crystal  symmetry  case  theory  remark  result
4H-SiC  -  Ni dopant on a Si site (Ni_Si), 4H polytype, charge -2, spin 1, on the hexagonal site of Si, about C3v symmetry, nucleus: Si with 4 C at 1.82 to 1.91 Å, 3.1 Å from the atom with the most spin, mean of 3 alike  HSE06  -  site spin magnetisation (Voronoi-cell integration) 0.001 electrons; s-projected spin magnetization within the atom's PAW sphere -0.001 electrons; atomic d spin population ρd (PAW sphere) 0.001 electrons
gas-phase reaction MoOCl4 → MoOCl3 + Cl  -  -  CCSD(T)//PBE0-D3(BJ)  -  bond dissociation enthalpy (BDE) at 298 K 191.9 kJ/mol
antipolar Pbca HfO₂ (100) slab in vacuum (6 cation layers)  -  clean surfaces, biaxial strain ε = +3%, indices of the 10.0 × 5.2 × 5.0 Å bulk cell  r2SCAN+rVV10  not checked against measurements; it may have no barrier to the lower form; only metastable  distance between cation planes 1 and 2, counting inward from the surface (average of top and bottom faces) 2.162 Å; distance between cation planes 2 and 3, counting inward from the surface (average of top and bottom faces) 2.649 Å; distance between cation planes 3 and 4, counting inward from the surface (average of top and bottom faces) 2.210 Å
alpha-Ge  -  substitutional Ga dopant (Ga_Ge), q = -1  HSE06  -  diagonal element of the isotropic on-site force-constant matrix of Ga 10.5 eV/Å²
clean copper (111) surface  -  reaction HfCp(NMe2)3 → Hf(C5H5)(NMe2)2* + NMe2* (HfCp(NMe2)3 = (cyclopentadienyl)tris(dimethylamido)hafnium) at a full inhibitor layer of hexanethiol (bound by HexSH → C6H13S* + ½ H2; 6.1 per nm²), 1.48 nm² surface unit cell  optB88-vdW//r2SCAN+rVV10  not checked against measurements; a surface atom is drawn up, over an unknown barrier; from a constrained structure, not a true saddle; its electronic state is in doubt  ETS relative to the separated reactants 3.12 eV; surface reaction barrier starting from the adsorbed state 3.78 eV; inhibitor-induced shift in transition-state energy (inhibited minus uninhibited surface, each at its best site) 3.51 eV
bare Ru(0001)  -  reaction Hf(NMe2)4 → C8H23HfN4* + H* (by C-H scission; Hf(NMe2)4 = tetrakis(dimethylamido)hafnium) at a full inhibitor layer of (dimethylamino)trimethylsilane (bound by SiMe3(NMe2) → SiC5H14N* + ½ H2; 1.9 per nm²), less one molecule per cell,, 1.57 nm² cell  rev-vdW-DF2//r2SCAN+rVV10  not checked against measurements; the inhibitors move aside, over an unknown barrier  ΔE_rxn (separated reactants → adsorbed products) -2.80 eV
symmetric Pt(111)/a-HfO₂/Pt(111) capacitor structure  -  interface #2  r2SCAN  one small model of the interface  areal density of electrode–oxide Pt-Hf bonds 6.9 per nm²; mean Pt–Hf bond distance between electrode and oxide 3.03 Å; areal density of electrode–oxide Pt-O bonds 5.9 per nm²; mean Pt–O bond distance between electrode and oxide 2.11 Å
gas-phase elimination of an atomic hydrogen anion from SnHI⁻ to leave SnI  -  -  ωB97M-V//ωB97X-D3(BJ)  not checked against measurements  0 K dissociation energy 3.30 eV
Sn₂Ni₃  Pnma, No. 62  crystal structure from r2SCAN, cell edges b, a, c in order of increasing length  HSE06  -  vF (Fermi-surface average) 5.68 ×10⁵ m/s
single rhodium adatom on suspended monolayer MoSe₂ (1H polytype) without defects  -  -  rev-vdW-DF2 on r2SCAN+rVV10 geometries  not checked against measurements  energy barrier for passing through the monolayer from the landing site 1.91 eV
methylated a-SiO₂ representing SiOCH, with surface densities of 2.8 nm⁻² for Si-CH₃ and 1.4 nm⁻² for OH  -  reaction C3H9Si* + H2O → C3H10OSi + H* at a full inhibitor layer of (dimethylamino)trimethylsilane (bound by SiMe3(NMe2) + H* → SiC3H9* + C2H7N; 0.7 per nm²), 1.45 nm² surface unit cell  ωB97M-V//r2SCAN+rVV10  r2SCAN+rVV10 missed its lab check on layers' densities and losses; one patch of a glass that a learned potential made; the slab may have a lower form  surface reaction barrier starting from the adsorbed state 1.47 eV; ETS relative to the separated reactants 1.15 eV; ΔE_rxn (separated reactants → adsorbed products) -0.38 eV; net reaction energy with reactants and products at infinite separation 0.54 eV; ΔE_des (gaseous product) 0.92 eV
amorphous Si3N4 with 4.3 NH2 and 4.3 NH per nm²  -  MoCl5 adsorbed on a full inhibitor layer of HCOOH (bound by HCOOH + NH2* → CHO2* + NH3; 4.3 per nm²), 1.16 nm² cell, gas at 10 Pa  transition-state theory on rev-vdW-DF2//r2SCAN+rVV10  not checked against measurements; one patch of a glass that a learned potential made; the slab has a lower form; with estimated vibrations  log10 of the fractional coverage of physisorbed or chemisorbed intact molecules in equilibrium with the gas at 400 °C, not counting reactions -6.7
amorphous oxide with a metal composition of In:Ga:Zn = 2:1:1  -  O atom (bonded to 2 In and 1 Zn; 3.31 Å from the defect) at interstitial H (charge +1; as a hydroxyl; nearest metals In at 2.6 Å, In at 2.7 Å, In at 2.7 Å, Zn at 2.8 Å and Ga at 3.2 Å)  r2SCAN  not checked against measurements; a learned potential made the glass; without the cell's charged background, about 0.2 eV higher per unit of positive charge; with the core hole its sign may differ  initial-state O 1s core-level binding energy shift relative to the O average in the defect-free film -0.09 eV; initial-state O 1s core-level binding energy shift relative to the same atom in the defect-free structure 0.10 eV
single oxygen solute atom on a substitutional site 1.9 Å below the (100) surface of palladium  -  optimized geometry has O off its nominal site  RPBE on rescaled rev-vdW-DF2 geometries  the same calculation in rev-vdW-DF2 missed its lab check on pure metals; metastable, as the impurity lies over 1 eV lower away from the site  E_f(O_Pd) referenced to H₂O(g) − H₂(g) and solid Pd 3.55 eV; E_seg (vs. equivalent site 3.9 Å deep, negative when this site is preferred) 0.05 eV
gas-phase dissociative ionization e⁻ + SiF(NMe2)2 → Si(NMe2)2⁺ + F + 2 e⁻  -  -  PBE0-D3(BJ)//ωB97X-D3(BJ)  not checked against measurements  0 K thermochemical limit for the reaction 12.01 eV
InAs (F-43m) with Zn replacing 1.56% of the In atoms (2.8×10²⁰ cm⁻³)  -  periodically arranged neutral impurities, cell dimensions from r2SCAN+rVV10 for the undoped crystal, no spin-orbit interaction  r2SCAN  the same calculation in HSE06 missed its lab check  calculated doped-minus-undoped band gap difference using the host-like band edges -0.002 eV
amorphous In-Ga-Zn oxide (In:Ga:Zn = 1:1:4)  -  Zn atom (bonded to 4 O; to 5 O without the defect; 3.62 Å from the defect) at an O vacancy (charge 0; the missing O was bonded to 1 In, 1 Ga and 1 Zn; nearest metals Ga at 1.4 Å, Zn at 1.5 Å, In at 2.8 Å, Ga at 3.3 Å and Zn at 3.5 Å)  r2SCAN  not checked against measurements; a learned potential made the glass; with the core hole its sign may differ  initial-state Zn 1s core-level binding energy shift relative to the Zn average in the defect-free film -0.38 eV; initial-state Zn 1s core-level binding energy shift relative to the same atom in the defect-free structure -0.32 eV
cation-deficient rocksalt Al₀.₇₅Sc₀.₂₅N with 6.25% Ge and 2.08% compensating vacancies on the cation sublattice  -  fully relaxed Al₃₂Sc₁₂Ge₃N₄₈ supercell, one special quasi-random structure  r2SCAN+rVV10  -  effective number of nearest neighbors of Al 5.8; average length of bonds to Al 2.055 Å; effective number of nearest neighbors of Sc 5.9; average length of bonds to Sc 2.155 Å; effective number of nearest neighbors of Ge 5.6; average length of bonds to Ge 2.016 Å
reaction Rh(EtCp)(cod)* → Rh(cod)* + (EtCp)* on Rh(111)  -  cod: 1,5-cyclooctadiene  harmonic transition-state theory on rev-vdW-DF2  this method missed its lab check on barriers; the path may rise further; only an estimate, as no saddle converged  log10(kf/s⁻¹) at 200 °C 5.8; log10(kf/s⁻¹) at 300 °C 6.9; log10(kf/s⁻¹) at 400 °C 7.8; 300 °C reverse rate constant per site at unit coverages, log10(k/s⁻¹) -11.6; base-10 logarithm of the reactive sticking coefficient at 300 °C 0.0
amorphous oxide with a metal composition of In:Ga:Zn = 3:2:1  -  O atom (bonded to 1 In, 1 Ga and 1 Zn; to 2 In, 1 Ga and 1 Zn without the defect; 3.35 Å from the defect) at interstitial H (charge -1; as H on metal; nearest metals In at 1.7 Å, Zn at 2.8 Å, In at 3.1 Å, Ga at 3.2 Å and Ga at 3.2 Å)  r2SCAN  such values missed their lab check; a learned potential made the glass; usually not the lowest form at this charge; the sign means little, as η is near 1  C_Q (e²qQ/h) of ¹⁷O -3.14 MHz; asymmetry ηQ of the quadrupole coupling tensor 0.97
O₃ on the 0.25 ML fcc-O (2×2) precovered Ir(111) surface  -  coverage 0.98 per nm², reacted: split into O2 (on Ir) and O (on Ir), 1 O-O bond opened  vdW-DF2  not checked against measurements; other products may be lower  ΔE_ads, reactive, from the gas phase (exothermic < 0) -3.78 eV
ruthenium–cadmium neutral-atom pair in isolation  -  lowest-lying state found, measured from the free-atom dissociation limit  scalar-relativistic ωB97M-V  not checked against measurements  interaction energy at a separation of 1.4 Å 41.72 eV; interaction energy at a separation of 1.5 Å 27.70 eV; interaction energy at a separation of 1.6 Å 18.51 eV; interaction energy at a separation of 1.8 Å 7.640 eV; interaction energy at a separation of 2 Å 2.708 eV; interaction energy at a separation of 2.2 Å 0.652 eV
gaseous SnH3(NH2)  -  name: amidotrihydridotin  ωB97M-V//ωB97X-D3(BJ)  the ion is at best metastable  proportion of Sn 5p character in the extra electron's orbital in the optimised anion structure 43 %; proportion of N 2p character in the extra electron's orbital in the optimised anion structure 20 %; proportion of Sn 5s character in the extra electron's orbital in the optimised anion structure 15 %; proportion of H 1s character in the extra electron's orbital in the optimised anion structure 14 %; added-electron orbital character not attributable to occupied free-atom shells (geometry-optimized anion) 6 %; root-mean-square orbital radius r_rms of the excess electron (relaxed anion) 2.4 Å
Mo_Al at the Σ5 (310)[001] STGB of CsCl-type RuAl  -  Γ = 1/0.84 atoms/nm²  RPBE  not checked against measurements  solute binding energy at the most stable site relative to a substitutional site in bulk RuAl, negative if bound 0.35 eV